amorphous Ga2O3 (a-Ga2O3), O atom (bonded to 3 Ga at 1.88 to 1.93 Å), quenched structure 5, no defects
functional: LAK on r2SCAN geometries
remark: such values missed their lab check; a learned potential made the glass
quadrupole coupling C_Q of ¹⁷O: 4.70 MHz

non-crystalline In-Ga oxide of metal composition In:Ga = 3:1, O atom (bonded to 4 In; 2.98 Å from the defect) at an O vacancy holding one H (charge +1; as H on metal; the missing O was bonded to 4 In; nearest metals In at 2.2 Å, In at 2.4 Å, In at 2.6 Å, In at 2.7 Å and Ga at 2.9 Å)
functional: r2SCAN
remark: such values missed their lab check; a learned potential made the glass
quadrupole coupling C_Q of ¹⁷O: 2.48 MHz
field-gradient asymmetry η: 0.56

Si(100)-(2×1) with two F atoms per dimer, one at each end, surface Si atom (bonded to F and Si, and to F and Cl of the adsorbate; 0.7 Å below the adsorbate-free surface's top heavy atom) beside reacted ClF3 (split into Cl (on Si) and 3 × F (on Si)), surface coverage 0.85 nm⁻²
functional: r2SCAN+rVV10
remark: other products may be lower
bond length Si-F: 1.59 Å
bond length Si-Si: 2.35 Å
bond length Si-F (to the adsorbate): 1.60 Å
bond length Si-Cl (to the adsorbate): 2.01 Å

shorted capacitor of wurtzite Al0.67Sc0.33N (0001) on Al(111) and under Ru(0001), 8 cation planes thick, ordered alloy with zigzag chains of the rarer cation, fcc Al and hcp Ru strained to fit the film, abrupt single-domain model, at the bottom electrode
functional: r2SCAN+rVV10
remark: this method missed its lab check; an electrode reconstructed; includes any change in the interface's bonding
change in the electron barrier on polarization switching (pointing away from the electrode minus toward it): 0.07 eV
effective screening length: 0.003 Å

a-SiO2 (4.1 OH/nm²), band of the O-H stretch of hydrogen-bonded OH bonded to Si (the highest in wavenumber of 3 such; one mode per cell) at the reacting site after the step O-H* + SiMe3(NEt2) → O-SiMe2(NEt2)* + CH4, supercell cross-section 1.5 nm²
functional: r2SCAN+rVV10
remark: such values missed their lab check in r2SCAN+rVV10; one small patch, and a learned potential made the glass; the product may have lower forms; rough for a hydrogen-bonded group
anharmonic wavenumber (Morse estimate): 3233 cm-1

non-crystalline In-Zn oxide of metal composition In:Zn = 1:5, Zn atom (bonded to 4 O; 3.31 Å from the defect) at an O vacancy (charge +2; the missing O was bonded to 4 Zn; nearest metals Zn at 1.7 Å, Zn at 2.4 Å, Zn at 2.7 Å, Zn at 2.9 Å and In at 3.1 Å)
functional: r2SCAN
remark: not checked against measurements; a learned potential made the glass; includes a lasting rearrangement of the glass; without the cell's charged background, about 0.2 eV higher per unit of positive charge; with the core hole its sign may differ
initial-state Zn 1s binding-energy shift (relative to its element's mean in the defect-free film): -0.30 eV
initial-state Zn 1s binding-energy shift (relative to the same atom without the defect): -0.01 eV

bixbyite-structure In2O3(111) carrying 3.4 bridging F per square nanometre after fluorination, recoil ejection of O from the surface, one trajectory with 6.958 eV imparted along the outward normal to O lying 0.63 Å below the uppermost atom and held to the surface by 3 O-In bonds, 1.78 nm² surface cell at 0 K
functional: r2SCAN molecular dynamics
force pulling the O back (at 5.99 fs): 3.12 eV/Å
force pulling the O back (at 12.8 fs): 4.62 eV/Å
force pulling the O back (at 20.12 fs): 3.15 eV/Å
force pulling the O back (at 31.84 fs): 1.35 eV/Å
force pulling the O back (at 46.86 fs): 0.79 eV/Å
force pulling the O back (at 67.73 fs): 0.38 eV/Å

amorphous In-Zn oxide (In:Zn = 2:1), O atom (bonded to 3 In; 2.91 Å from the defect) at an O vacancy holding one H (charge -1; as H on metal; the missing O was bonded to 3 In and 1 Zn; nearest metals In at 1.8 Å, In at 2.3 Å, Zn at 2.7 Å, In at 3.7 Å and In at 3.8 Å)
functional: HSE06 on r2SCAN geometries
remark: such values missed their lab check; a learned potential made the glass; it may ionize in a larger cell; metals trap two of the electrons, and in HSE06 such forms are almost never as stable as charge +1
quadrupole coupling C_Q of ¹⁷O: 4.65 MHz

hydroxylated cubic bixbyite Y2O3(111) (3.1 bridging OH/nm²), C atom (in C2H3O2; bonded to 3 H and C) of reacted acetic acid (split into C2H3O2 (on Y) and H (on O)), surface coverage 0.52 nm⁻²
functional: HSE06 ΔSCF on r2SCAN+rVV10 geometries
remark: its lab check passed, but had no case like this; other products may be lower
core-level C 1s binding energy (from the vacuum level of the adsorbate-free surface, calibrated to one measured line): 289.99 eV

surface reaction SiCl2I(a) → SiCl2(a) + I(a) on the Si termination of HfSi(210) (unit cell axes b < c < a)
functional: RPBE//rev-vdW-DF2
activation barrier from the adsorbed reactant: 0.07 eV

2H-molybdenum diselenide, interstitial Pd (Pd_{i})
functional: DD-RSH-CAM
distance from the Pd atom to its nearest neighbour, Se (charge 0): 2.33 Å

gas-phase abstraction WH2Cp2 + F → WHCp2 + HF
functional: ωB97X-D3(BJ)
reaction entropy at 298 K and 1 bar: 25.4 J/(mol K)
zero-point contribution to the reaction enthalpy: -1.6 kJ/mol

α-Al2O3 [R-3c], N on O's site next to a vacancy of O, net spin 0 μB at charge +1 and 1 μB at charge 0
functional: HISS
remark: such barriers missed their lab check, and real ones can be far lower
classical capture barrier from the configuration-coordinate curves (electron capture at charge +1): 1.62 eV
Marcus capture barrier (electron capture at charge +1): 1.42 eV
classical capture barrier from the configuration-coordinate curves (hole capture at charge 0): 1.80 eV
Marcus capture barrier (hole capture at charge 0): 1.58 eV

a bilayer of HfSSe (Se-Hf-S from the bottom) on ZrS2 in AbC BaC stacking, sites lettered from the bottom, anions in capitals, strained to a common lattice
functional: HSE06 on r2SCAN+rVV10 geometries
remark: not checked against measurements
computed band gap: 1.3 eV

baddeleyite-type hafnia, complex of an In substitutional on Hf and a Si substitutional on Hf (In_{Hf}–Si_{Hf}), charge 0, spin 1/2, about C1 symmetry, nucleus: Hf with 7 O at 2.05 to 2.23 Å, 3.1 Å from the atom with the most spin
functional: HSE06
remark: a lower, rearranged state exists; the isotropic part lacks core polarization
isotropic ¹⁷⁷Hf hyperfine coupling a: -8.89 MHz
axial ¹⁷⁷Hf hyperfine coupling b (A∥ = a + 2b): -0.43 MHz

gaseous Ti(N(CH3)2)2Cl
functional: ωB97M-V//ωB97X-D3(BJ)
ground-state spin multiplicity: 2